LAK on r2SCAN geometries predicts that a Ga atom (bonded to 5 O at 1.91 to 1.98 Å) in amorphous InGaZnO4 (cooled at 3 K/ps) (defect-free, quenched sample 4) (remark: such values missed their lab check; a learned potential made the glass; the sign means little, as η is near 1) has a ⁷¹Ga C_Q of 10.1 MHz.